Computed values

1. W(110)-(2×1) with 0.5 ML of O in threefold hollow sites, Cl atom (bonded to 3 W of the surface) of the adsorbed product of the step MoO2Cl2 → MoO2Cl* + Cl*, surface concentration Γ = 0.88 nm⁻²: r²SCAN+rVV10 (remark: the product may have lower forms) shortest Cl(adsorbate)–W(surface) bond length 2.49 Å, distance from Cl to the farthest surface W atom bonded to it 2.63 Å, height above the topmost non-hydrogen atom of the adsorbate-free surface 0.8 Å